DFT results

LiAlS2 [P-4m2]
functional: PET-MAD-S 1.6+D3(BJ) (machine-learned potential)
volume: 19.2 Å³/atom

GeC2O4 [C2/c]
functional: DFT-HSE06
calculated band gap: 4.05 eV

zinc-blende gallium antimonide, +3.6% shear deformation between [001] and [110]
functional: N12
lowest optical phonon at the zone centre (negative if imaginary): 214.3 cm⁻¹

Cd2SnTl2Te4 [C2/m], lattice fixed to that of Tl2SnZn2Te4
functional: DFT-r2SCAN
remark: without LO-TO splitting
top optical phonon: 158 cm-1

RuCo2Ag [P3m1], at 6 GPa
functional: LAK
calculated band gap: 0.00 eV

AlMg2AgTe4 [I-42m], under 1.5 GPa
functional: DFT-HSE06
lattice constant a: 6.365 Å
density: 4.614 g/cm³
mean distance to the nearest neighbour: 2.667 Å
mean distance from the Mg site to its 4 nearest neighbours: 2.758 Å

TaTi2YO8 [I-4m2]
functional: DFT (LDA)
mean electron mass: 1.01 m_e

AuScBa2O4 [P4/mmm]
functional: DFT-r2SCAN
energy of formation: -2.77 eV/atom

WZrHf2N4 [P3m1]
functional: WC
remark: doubtful: it includes the strain energy of another functional's geometry
energy of formation: -1.40 eV/atom

manganese disilicide [P6_422], lattice fixed to that of VSi2
functional: DFT-HSE06
calculated band gap: 0.00 eV

MgBe2P2 [P-3m1]
functional: DFT-PBEsol
volume: 14.1 Å³/atom

Ta3V3CN2 [P3m1]
functional: PET-OMAD-S (machine-learned potential)
bulk modulus: 241 GPa

AlTlS2 [I-4m2], lattice fixed to that of KAlS2
functional: B3PW91
calculated band gap: 2.64 eV

wurtzite cadmium oxide [P6_3mc], (10-10)-plane biaxial strain: +3%
functional: DFT-HSE06
calculated smallest direct gap: 1.033 eV
energy relative to the unstrained cell: 9.080 meV/atom
mean in-plane stress, positive in tension: 3.064 GPa
experiment: unstrained CdO (Fm-3m): smallest direct gap 2.28 eV

SnInIr2 [P4/mmm]
functional: DFT-PBEsol
calculated band gap: 0.00 eV

Au5AgPtCd [Immm]
functional: DFT-PBEsol
bulk modulus: 167 GPa

ZrMgTeO6 [P312], +3% (11-20) biaxial strain, out-of-plane dimension fixed
functional: DFT-r2SCAN
lowest optical phonon at the zone centre (negative if imaginary): 71.61 cm⁻¹

InCdPSe [R3m]
functional: PET-MAD-S 1.6 (machine-learned potential)
remark: without LO-TO splitting
top optical phonon: 299 cm-1

Mo2TaZr [Fm-3m]
functional: DFT-r2SCAN
volume: 17.5 Å³/atom

AgRhCa [Imma]
functional: r2SCAN+rVV10
volume: 19.1 Å³/atom

Cu3MoTi4 [P4mm]
functional: DFT-HSE06
energy of formation: 0.07 eV/atom

AlSiTe3 [C2/m], +1.5% biaxial strain in the (001) plane
functional: rVV10
remark: without LO-TO splitting
top optical phonon: 465 cm-1

In3Pd2Mg [P6/mmm]
functional: DFT-r2SCAN
energy of formation: -0.25 eV/atom

Sc3NiCu2 [P4/mmm]
functional: DFT-PBEsol
bulk modulus: 105 GPa

CuKCs2F6 double perovskite, (111)-plane biaxial strain: -2.4%
functional: DFT-PBEsol
volume: 17.3 Å³/atom

Ga3InAs3P [Pm]
functional: PET-OMat-S (machine-learned potential)
lowest optical phonon at the zone centre (negative if imaginary): 48.99 cm⁻¹

Sn2HgMgAs2P2 [C2]
functional: MACE-MPA-0 (machine-learned potential)
bulk modulus: 54 GPa

wurtzite boron nitride, +1.12% shear deformation between [1-100] and [11-20]
functional: DFT (LDA)
energy relative to the unstrained cell: 0.951 meV/atom
shear stress: 4.718 GPa

CuAgHgSnSe2Te2 [C2]
functional: HISS+SOC
volume: 28.8 Å³/atom

zinc sulfide [R3m], lattice fixed to that of ZnSe
functional: DFT-r2SCAN
static permittivity: 11.2
experiment: unstrained ZnS (phase not stated): static permittivity 8.32 (298 K, component 11, clamped, at 10 kHz)

MgNi2La [R-3m]
functional: DFT-r2SCAN
density of states within about 0.2 eV of the Fermi level: 0.601 states/eV per atom
mean Fermi velocity: 3.634 10⁵ m/s
Drude plasma energy (mean over directions): 3.836 eV
Drude plasma energy (in the basal plane): 4.270 eV
resistivity times mean free path, ρλ (mean over directions): 14.98 10⁻¹⁶ Ω m²
resistivity times mean free path, ρλ (in the basal plane): 12.64 10⁻¹⁶ Ω m²

NiCuGe3O8 [Cm], (100)-plane biaxial strain: -1.5%
functional: DFT-PBEsol
largest spin moment on one atom: 1.568 μB
mean in-plane stress, positive in tension: -6.290 GPa